Formula & Space group & Functional & Result \\
\hline
SnCd3Te4 & I-42m & MS1 & hole eff. mass (directional harmonic avg.) 0.617 mₑ \\
Ag2InBSe4 & I-4, no. 82 & DFT (PBEsol) & hole eff. mass (directional harmonic avg.) 0.611 mₑ; Hill-averaged shear modulus GH 15.94 GPa; Hill Young's modulus EH 44.26 GPa; single-crystal elastic constant C11 85.09 GPa; single-crystal elastic constant C12 57.33 GPa \\